LaCu2O4 in I41/a / DFT-PBEsol / volume per atom: 11.8 A^3/atom
tetragonal In₅GaTe₈ (indium gallium telluride) in I4̄, no. 82, -3% [001] uniaxial strain / DFT-PBEsol / D(E) averaged from about 0.4 eV below to about 0.4 eV above EF: 0.283 states/eV per atom / strain energy: 2.992 meV atom⁻¹ / stress along the uniaxial loading direction (positive for tension): -1.040 GPa